Computed values

B2 TaW, (110) face, 4.6 Å thick layer
functional: DFT (PBE)
surface formation energy: 2.88 J/m^2

HfTiO$_4$ (P2$_1$2$_1$2), (010) face, 7.6 Å thick layer
functional: revPBE
remark: doubtful: it includes the strain energy of another functional's geometry
surface formation energy: 1.09 J/m^2